Computed values

Compound, System, Functional, Defect bond length d_Al-H from a single-k-point calculation in the 64-site supercell [angstrom]
zinc telluride, "Al replacing Zn complexed with an interstitial H atom, charge 0, C3v symmetry", HSE06 at r²SCAN's lattice, 1.610